Computed values

Crystal  System  Functional  Remark  Result
bare Cu(100)  ordered monolayer of the phosphonic acid C10H6F17O3P (R-PO(OH)2 → RPO3* + H2, R = 1H,1H,2H,2H-perfluorodecyl), 2.63 molecules per nm², 1 per cell  r²SCAN+rVV10 on rev-vdW-DF2 geometries  not checked against measurements  per-molecule reaction energy ΔE_r (from the uncoated surface and gaseous reactant, ΔE_r < 0 favorable) -2.50 eV; surface work function prior to functionalisation 4.66 eV
Co(0001) (clean surface)  ordered monolayer of the amine C6H7N (R-NH2 → RNH2*, R = phenyl), 3.17 molecules per nm², 1 per cell  optB88-vdW on rev-vdW-DF2 geometries  not checked against measurements  per-molecule reaction energy ΔE_r (from the uncoated surface and gaseous reactant, ΔE_r < 0 favorable) -1.23 eV
bare W(110)  ordered monolayer of the alkyne C20H38 (R-C≡CH → RCC* + ½ H2, R = octadecyl), 4.04 molecules per nm², 2 per cell  BEEF-vdW on rev-vdW-DF2 geometries  not checked against measurements  per-molecule reaction energy ΔE_r (from the uncoated surface and gaseous reactant, ΔE_r < 0 favorable) -4.31 eV; surface work function prior to functionalisation 5.05 eV
α-Al₂O₃ (surface orientation (0001), no adsorbates)  ordered monolayer of the phosphonic acid C12H24F3O3P (R-PO(OH)2 → RPO3H* + H*, R = 12,12,12-trifluorododecyl, H* on a surface anion), 2.56 molecules per nm², 1 per cell  optB88-vdW on rev-vdW-DF2 geometries  not checked against measurements; protons moved, so the layer isn't quite the equation's product; includes a rearrangement of the surface  per-molecule reaction energy ΔE_r (from the uncoated surface and gaseous reactant, ΔE_r < 0 favorable) -5.72 eV
clean TiN(100) surface  ordered monolayer of the thiol C18H38S (R-SH → RS* + ½ H2, R = octadecyl), 3.2 molecules per nm², 2 per cell  rev-vdW-DF2  not checked against measurements  per-molecule reaction energy ΔE_r (from the uncoated surface and gaseous reactant, ΔE_r < 0 favorable) -2.64 eV; monolayer formation energy per unit area from the uncoated surface and the gas (negative if favourable) -8.4 eV/nm²; surface work function prior to functionalisation 3.19 eV
bare Mo(110)  ordered monolayer of the thiol C12H26S (R-SH → RS* + ½ H2, R = dodecyl), 4.77 molecules per nm², 1 per cell  rev-vdW-DF2  not checked against measurements  per-molecule reaction energy ΔE_r (from the uncoated surface and gaseous reactant, ΔE_r < 0 favorable) -3.41 eV; monolayer formation energy per unit area from the uncoated surface and the gas (negative if favourable) -16.3 eV/nm²; surface work function prior to functionalisation 4.83 eV
bare Ru(0001)  ordered monolayer of the thiol C11H25NS (R-SH → RS* + ½ H2, R = 11-aminoundecyl), 3.97 molecules per nm², 1 per cell  optB88-vdW on rev-vdW-DF2 geometries  not checked against measurements  per-molecule reaction energy ΔE_r (from the uncoated surface and gaseous reactant, ΔE_r < 0 favorable) -3.41 eV
clean TiO₂ anatase (101)  ordered monolayer of the thiol C12H10S (R-SH → RS* + H*, R = biphenyl-4-yl, H* on a surface anion), 2.58 molecules per nm², 1 per cell  r²SCAN+rVV10 on rev-vdW-DF2 geometries  not checked against measurements  per-molecule reaction energy ΔE_r (from the uncoated surface and gaseous reactant, ΔE_r < 0 favorable) -1.51 eV
clean Cu₂O(111) surface  ordered monolayer of C6H6O (R-OH → RO* + H*, R = phenyl, H* on a surface anion), 3.23 molecules per nm², 1 per cell  optB88-vdW on rev-vdW-DF2 geometries  not checked against measurements; a non-stoichiometric surface may be more stable; includes a rearrangement of the surface  per-molecule reaction energy ΔE_r (from the uncoated surface and gaseous reactant, ΔE_r < 0 favorable) -1.55 eV
(1̄11) face of bare monoclinic HfO₂  ordered monolayer of the carboxylic acid C13H10O2 (R-COOH → RCOO* + H*, R = biphenyl-4-yl, H* on a surface anion), 4.58 molecules per nm², 2 per cell  r²SCAN+rVV10 on rev-vdW-DF2 geometries  not checked against measurements  per-molecule reaction energy ΔE_r (from the uncoated surface and gaseous reactant, ΔE_r < 0 favorable) -2.96 eV
hydroxylated α-cristobalite SiO₂(101) with 4.9 OH/nm² as single silanols  ordered monolayer of the aminosilane C10H17NSi (O-H* + R-SiMe2(NMe2) → O-SiMe2R* + HNMe2, R = phenyl), 2.45 molecules per nm², 2 per cell  rev-vdW-DF2  not checked against measurements  per-molecule reaction energy ΔE_r (from the uncoated surface and gaseous reactant, ΔE_r < 0 favorable) -1.01 eV; monolayer formation energy per unit area from the uncoated surface and the gas (negative if favourable) -2.5 eV/nm²
bare Ta(110)  ordered monolayer of the thiol C6H6S (R-SH → RS* + ½ H2, R = phenyl), 4.35 molecules per nm², 2 per cell  BEEF-vdW on rev-vdW-DF2 geometries  not checked against measurements  per-molecule reaction energy ΔE_r (from the uncoated surface and gaseous reactant, ΔE_r < 0 favorable) -2.71 eV; surface work function prior to functionalisation 5.01 eV